formula & method & remark & d_min(adatom–Si) at the lowest-energy adsorption site [Å] & height h at the preferred adsorption site, above the top atom of the clean surface [Å] & Bader charge at the most stable site [e] & adatom spin moment magnitude (Hirshfeld) at the preferred adsorption site [μB] \\
\hline
single platinum adatom on the bare NiSi(010) surface indexed in the Pnma setting with b as the smallest lattice parameter & r²SCAN+rVV10 & the thin slab distorts; the surface is metastable, as it has a lower form & 2.33 & 0.58 & -1.32 & 0.00 \\